Computed values

We ran LDA on monoclinic (P21/c) Hf0.5Zr0.5O2 with Nd on 12.5% of the cation sites and compensating vacancies on 3.12% of the O sites (stress-free, one quasi-random Hf14Zr14Nd4O62 cell) and found that its mean strain-clamped static permittivity, electronic plus ionic is 18.6, its lowest eigenvalue of the clamped static dielectric tensor is 15.9, its intermediate principal static dielectric constant at constant strain is 19.2 and its highest principal static relative permittivity at constant strain is 20.8.